First-principles data

Compound	Functional	Remark	Activation energy from the adsorbed reactant [eV]
decomposition of adsorbed CCCHCHC(C)CC to adsorbed CHCHCC and adsorbed CCCC on the Ru(10-15) surface	rev-vdW-DF2	this method missed its lab check	1.29
SiH2* → SiH* + H* on Mo(321)	rev-vdW-DF2	this method missed its lab check; the saddle is mainly another motion than the bond's breaking	0.18